| Crystal | System | Functional | Remark | Result |
|---|---|---|---|---|
| monoclinic HfO2 | Pd substitutional on Hf, most stable geometry for each charge state | DD-r2SCAN | not checked against measurements | (-/2-) charge transition level above the VBM 2.98 eV; ∂(ε(-1/-2) − E_VBM)/∂P 11 meV/GPa; rate of change with pressure of EC − ET for the (-1/-2) level -3 meV/GPa |
| Sc/Ta co-doped tetragonal Hf0.5Zr0.5O2 (P42/nmc) with 6.25% Sc and 6.25% Ta on the cation sites | σ = 0, single SQS configuration, Hf14Zr14Sc2Ta2O64 | r2SCAN+rVV10 | - | density 8.215 g/cm3; effective polar optical phonon frequency 180 cm^-1 |
| Si dangling bond back-bonded to three O atoms near the SiO2/Si(110) interface | 4.3 Å into the amorphous SiO2 from interface 2, total charge 0, reaction: Si• + H2 → Si-H + H | HISS | one path at one site in one model; the reactants have a lower arrangement; the same calculation in HSE06 missed its lab check | forward energy barrier 0.24 eV |
| rock-salt MgO | oxygen–magnesium divacancy, charge -1, spin 1/2, about C4v symmetry, nucleus: O with 5 Mg at 1.99 to 2.06 Å, 4.81 Å from the atom with the most spin, mean of 4 alike | r2SCAN on HSE06 geometries | - | quadrupolar coupling constant χ of oxygen-17 1.21 MHz; atomic spin population (Voronoi partitioning) 0.014 electrons |
| bare CoSi2(111), ending in a Si-Co-Si trilayer | surface Co atom (bonded to 6 Si, and to S of the adsorbate; level with the adsorbate-free surface's top heavy atom) beside reacted SF6 (split into F3S (on Co) and 3 × F (on Si)), coverage 0.91 per nm² | PBEsol ΔSCF on r2SCAN+rVV10 geometries | its lab check passed, but had no case like this; other products may be lower | Co 2p3/2 core-level shift with respect to the substrate line 0.78 eV |
| Si(110) with adsorbed H covering the rest of the surface | band of the bend of SiH bonded to three Si (2 modes per cell) at the reacting site after the step GeH4(g) → GeH3* + H* (at two bonded surface atoms (bare Si and bare Si)), computational cell 1.3 nm² in area | PBEsol | the product may have lower forms | intensity-weighted ⟨ν̃_harm⟩ 594 cm^-1 |
| amorphous oxide with a metal composition of In:Ga:Zn = 3:1:2 | In atom (bonded to 5 O; 3.40 Å from the defect) at an O vacancy holding one H (charge +1; as H on metal; the missing O was bonded to 2 In, 1 Ga and 1 Zn; nearest metals Zn at 1.8 Å, In at 2.0 Å, In at 2.1 Å, Ga at 2.8 Å and Ga at 3.5 Å) | HSE06 on r2SCAN geometries | such values missed their lab check, which had only other elements; a learned potential made the glass | indium-115 quadrupolar coupling C_Q -284 MHz |
| amorphous oxide with a metal composition of In:Ga:Zn = 4:1:1 | In atom (bonded to 6 O; 2.23 Å from the defect) at an O vacancy (charge +2; the missing O was bonded to 3 In and 1 Ga; nearest metals In at 2.2 Å, In at 2.3 Å, In at 2.4 Å, Ga at 2.4 Å and In at 3.1 Å) | LAK on r2SCAN geometries | such values missed their lab check, which had only other elements; a learned potential made the glass | indium-115 quadrupolar coupling C_Q -222 MHz |